Simulation summary

According to scalar-relativistic r²SCAN, the Ca + Zn system (two neutral atoms in free space) (lowest electronic state found, head-on collision, vs. center-of-mass energy) (remark: not checked against measurements) has a distance of closest approach r_0 at E = 1 eV of 2.382 Å, a distance of closest approach r_0 at E = 3 eV of 2.000 Å, a distance of closest approach r_0 at E = 10 eV of 1.575 Å, a distance of closest approach r_0 at E = 30 eV of 1.261 Å, a distance of closest approach r_0 at E = 100 eV of 0.965 Å and a distance of closest approach r_0 at E = 300 eV of 0.721 Å. According to scalar-relativistic ωB97M-V, the Se + Sr system (two neutral atoms in free space) (lowest electronic state found, head-on collision, vs. center-of-mass energy) (remark: not checked against measurements) has a distance of closest approach r_0 at E = 1000 eV of 0.621 Å and a distance of closest approach r_0 at E = 3000 eV of 0.4377 Å. According to scalar-relativistic ωB97M-V, the B + Co system (two neutral atoms in free space) (lowest electronic state found, head-on collision, vs. center-of-mass energy) (remark: not checked against measurements) has a distance of closest approach r_0 at E = 1000 eV of 0.315 Å and a distance of closest approach r_0 at E = 3000 eV of 0.1939 Å. At the scalar-relativistic Hartree-Fock level, the Cl + La system (two neutral atoms in free space) (lowest electronic state found, head-on collision, vs. center-of-mass energy) (remark: not checked against measurements) shows a distance of closest approach r_0 at E = 1000 eV of 0.592 Å and a distance of closest approach r_0 at E = 3000 eV of 0.4027 Å.